Simulation summary

According to harmonic transition-state theory on RPBE//rev-vdW-DF2, the reaction H2* + Br* → HBr* + H* on Si-terminated hexagonal MoSi2(10-11) (remark: DFT didn't follow the whole path) has a log10(k_rev/s⁻¹) at 300 °C, per site at unit coverages of 7.0.